Calculations on the transition state in the aqueous cleavage of the Ga-N bond of Ga(OH)2(H2O)-NH2 (a cluster model of GaN) by water (3 further explicit waters, in pure water, hydrolysis; at this point: Ga-N breaks) with B3LYP-D4/C-PCM yield a gallium–nitrogen separation along the bond to the leaving group of 3.038 angstrom and an imaginary-mode frequency νi (magnitude) of 136 cm^-1.
Calculations on the GaN cluster model GaCl₂(H₂O)-NH₂ in the intermediate state of its Ga–N bond-breaking reaction with H₃PO₄ in water (3 further explicit waters, etchant at 1 mol/L, a path on which the metal first binds the new group; at this point: with the bond whole and a new group other than water on the metal) with B3LYP-D4/C-PCM yield a gallium–nitrogen separation along the bond to the leaving group of 1.970 angstrom.